Computed values

1. NaSbBr₄ (#15): r²SCAN+rVV10 number of electrons in occupied 5s states per Sb atom 1.9, centre of gravity of the occupied Sb 5s states with respect to the top of the valence band -7.45 eV, number of electrons in occupied 5p states per Sb atom 2.2, number of electrons in occupied 4p states per Br atom 5.4, centre of gravity of the occupied Br 4p states with respect to the top of the valence band -1.88 eV
2. CoMnAsO₆ (#15): r²SCAN+U number of electrons in occupied 4p states per As atom 1.1, centre of gravity of the occupied As 4p states with respect to the top of the valence band -5.79 eV, number of electrons in occupied 2p states per O atom 5.0, centre of gravity of the occupied O 2p states with respect to the top of the valence band -3.08 eV
3. Ca4Fe9O17 (P1): r²SCAN+U number of electrons in occupied 3d states per Fe atom 5.7, centre of gravity of the occupied Fe 3d states with respect to the top of the valence band -6.77 eV, number of electrons in occupied 2p states per O atom 5.2, centre of gravity of the occupied O 2p states with respect to the top of the valence band -4.25 eV
4. La₄SnBi₂ (#122): r²SCAN+rVV10 number of electrons in occupied 5d states per La atom 2.1, occupied La 5d band center relative to the Fermi level -1.93 eV, number of electrons in occupied 4f states per La atom 0.1, occupied La 4f band center relative to the Fermi level -1.50 eV, number of electrons in occupied 5s states per Sn atom 1.3, occupied Sn 5s band center relative to the Fermi level -7.05 eV
5. La₂HfVN₅ (#36): r²SCAN number of electrons in occupied 3d states per V atom 3.2, centre of gravity of the occupied V 3d states with respect to the top of the valence band -3.08 eV, number of electrons in occupied 2p states per N atom 4.0, centre of gravity of the occupied N 2p states with respect to the top of the valence band -2.07 eV
6. Sc₆PtGa₂ (#71): r²SCAN number of electrons in occupied 3d states per Sc atom 1.8, occupied Sc 3d band center relative to the Fermi level -1.20 eV, number of electrons in occupied 5d states per Pt atom 8.9, occupied Pt 5d band center relative to the Fermi level -3.55 eV, number of electrons in occupied 4s states per Ga atom 1.2, occupied Ga 4s band center relative to the Fermi level -6.33 eV
7. La₂SbS (#166): r²SCAN+rVV10 number of electrons in occupied 5d states per La atom 2.0, number of electrons in occupied 4f states per La atom 0.2, occupied La 4f band center relative to the Fermi level -2.08 eV, number of electrons in occupied 5s states per Sb atom 1.5, occupied Sb 5s band center relative to the Fermi level -9.09 eV, number of electrons in occupied 5p states per Sb atom 3.7
8. Ag₂NiVS₄ (#111): r²SCAN number of electrons in occupied 3p states per S atom 4.7, centre of gravity of the occupied S 3p states with respect to the top of the valence band -3.95 eV
9. YMnPd₆ (#123): r²SCAN number of electrons in occupied 4d states per Y atom 2.0, occupied Y 4d band center relative to the Fermi level -2.84 eV, number of electrons in occupied 3d states per Mn atom 5.4, occupied Mn 3d band center relative to the Fermi level -3.00 eV, number of electrons in occupied 4d states per Pd atom 9.4, occupied Pd 4d band center relative to the Fermi level -2.59 eV
10. Sr₁₀CoFe₄Mo₅O₃₀ (#1): r²SCAN+U number of electrons in occupied 2p states per O atom 5.1, centre of gravity of the occupied O 2p states with respect to the top of the valence band -4.15 eV
11. YRuRh₂B (#123): r²SCAN number of electrons in occupied 2p states per B atom 2.4, occupied B 2p band center relative to the Fermi level -4.19 eV
12. MgSO₄·5H₂O (#2): r²SCAN+rVV10 number of electrons in occupied 1s states per H atom 0.4, centre of gravity of the occupied H 1s states with respect to the top of the valence band -6.79 eV, number of electrons in occupied 3p states per S atom 1.2, centre of gravity of the occupied S 3p states with respect to the top of the valence band -5.74 eV, number of electrons in occupied 2p states per O atom 5.0, centre of gravity of the occupied O 2p states with respect to the top of the valence band -3.24 eV
13. Ag₅GaAl (#63): r²SCAN number of electrons in occupied 3p states per Al atom 2.6, occupied Al 3p band center relative to the Fermi level -3.39 eV
14. VFeRuGa (#216): r²SCAN number of electrons in occupied 3d states per V atom 3.8, occupied V 3d band center relative to the Fermi level -2.81 eV, number of electrons in occupied 3d states per Fe atom 6.9, occupied Fe 3d band center relative to the Fermi level -1.99 eV, number of electrons in occupied 4d states per Ru atom 7.4, occupied Ru 4d band center relative to the Fermi level -3.21 eV
15. PdSbF₆ (#225): r²SCAN number of electrons in occupied 4d states per Pd atom 8.6, occupied Pd 4d band center relative to the Fermi level -2.09 eV, number of electrons in occupied 5s states per Sb atom 0.9, occupied Sb 5s band center relative to the Fermi level -9.50 eV, number of electrons in occupied 5p states per Sb atom 0.8, occupied Sb 5p band center relative to the Fermi level -8.29 eV
16. GeSbSe₂I (#12): r²SCAN+rVV10 number of electrons in occupied 4s states per Ge atom 1.9, centre of gravity of the occupied Ge 4s states with respect to the top of the valence band -7.05 eV, number of electrons in occupied 4p states per Ge atom 1.9, number of electrons in occupied 5s states per Sb atom 1.9, centre of gravity of the occupied Sb 5s states with respect to the top of the valence band -9.03 eV, number of electrons in occupied 5p states per Sb atom 2.5
17. rhombohedral CrI₃: r²SCAN+U+rVV10 number of electrons in occupied 3d states per Cr atom 4.7, centre of gravity of the occupied Cr 3d states with respect to the top of the valence band -2.44 eV, number of electrons in occupied 5p states per I atom 5.2, centre of gravity of the occupied I 5p states with respect to the top of the valence band -2.06 eV
18. La6FeAl2 (P-62m): r²SCAN number of electrons in occupied 5d states per La atom 2.3, occupied La 5d band center relative to the Fermi level -1.22 eV, number of electrons in occupied 4f states per La atom 0.1, occupied La 4f band center relative to the Fermi level -0.79 eV, number of electrons in occupied 3d states per Fe atom 6.6, occupied Fe 3d band center relative to the Fermi level -2.46 eV
19. LaMg₂Pd₄Zn (#166): r²SCAN number of electrons in occupied 5d states per La atom 2.1, occupied La 5d band center relative to the Fermi level -2.00 eV, number of electrons in occupied 4f states per La atom 0.2, occupied La 4f band center relative to the Fermi level -1.93 eV, number of electrons in occupied 4d states per Pd atom 9.5, occupied Pd 4d band center relative to the Fermi level -3.17 eV
20. NbMoPt₆ (#25): r²SCAN number of electrons in occupied 4d states per Nb atom 4.1, occupied Nb 4d band center relative to the Fermi level -3.60 eV, number of electrons in occupied 4d states per Mo atom 5.1, occupied Mo 4d band center relative to the Fermi level -3.28 eV, number of electrons in occupied 5d states per Pt atom 8.9, occupied Pt 5d band center relative to the Fermi level -3.89 eV
21. MgFeIr₄Ga₂ (#123): r²SCAN number of electrons in occupied 4p states per Ga atom 2.5, occupied Ga 4p band center relative to the Fermi level -4.61 eV
22. Pu₇AsCl₁₂ (#148): r²SCAN+U number of electrons in occupied 6d states per Pu atom 1.2, occupied Pu 6d band center relative to the Fermi level -5.21 eV, number of electrons in occupied 5f states per Pu atom 5.8, occupied Pu 5f band center relative to the Fermi level -0.93 eV, number of electrons in occupied 4s states per As atom 1.3, occupied As 4s band center relative to the Fermi level -10.97 eV
23. Nd₂W₂O₉ (#14): r²SCAN number of electrons in occupied 5d states per Nd atom 1.1, centre of gravity of the occupied Nd 5d states with respect to the top of the valence band -2.93 eV, number of electrons in occupied 5d states per W atom 3.0, centre of gravity of the occupied W 5d states with respect to the top of the valence band -4.18 eV, number of electrons in occupied 2p states per O atom 4.8, centre of gravity of the occupied O 2p states with respect to the top of the valence band -2.27 eV
24. Sr₃CaV₄O₁₂ (#8): r²SCAN+U number of electrons in occupied 3d states per V atom 3.0, centre of gravity of the occupied V 3d states with respect to the top of the valence band -3.98 eV, number of electrons in occupied 2p states per O atom 5.1, centre of gravity of the occupied O 2p states with respect to the top of the valence band -3.89 eV